When gold on the zirconium site in m-ZrO<sub>2</sub> (charge 0, spin 1/2, about C1 symmetry, nucleus: Zr with 7 O at 2.05 to 2.29 Å, 2.12 Å from the atom with the most spin) is calculated with r2SCAN on HSE06 geometries (remark: this charge is never the stable one), the C<sub>Q</sub>(⁹¹Zr) is -16.8 MHz and the Voronoi spin population of the atom is -0.009 electrons.